Simulation summary

- tetragonal Cs2RbTlCl4 (I4/mmm): PBEsol (remark: doubtful: the cell and its end members may not have kept one structure) formation energy referenced to the I4/mmm phases of Rb3TlCl4 and Cs3TlCl4 10.11 meV per atom
- tetragonal CsRb2TlCl4 (I4/mmm): PET-OMat-S+D3(BJ) (machine-learned potential) (remark: doubtful: the cell and its end members may not have kept one structure) formation energy referenced to the I4/mmm phases of Rb3TlCl4 and Cs3TlCl4 4.777 meV per atom